{"compound": "monoclinic zirconium oxide", "system": "defect pair of Zr-site Sr and Zr-site Ta, charge -2, spin 1/2, about C1 symmetry, nucleus: Zr with 7 O at 2.06 to 2.27 Å, 3.42 Å from the atom with the most spin", "method": "DD-PBE0 on HSE06 geometries", "remark": "not checked against measurements", "e²qQ/h (⁹¹Zr) [MHz]": -23.4}
{"compound": "HZO", "space_group": "Pc, #7", "system": "defect pair of O-site C and Hf-site Si, polar orthorhombic phase, Hf and Zr in alternate (001) planes, charge +1, spin 1/2, on the O site with 2 Hf and 1 Zr at a mean 2.11 Å, about C1 symmetry, nucleus: Zr with 7 O at 2.09 to 2.26 Å, 3.12 Å from the atom with the most spin", "method": "r²SCAN on HSE06 geometries", "e²qQ/h (⁹¹Zr) [MHz]": -37.9, "atomic spin population (Voronoi partitioning) [electrons]": 0.011}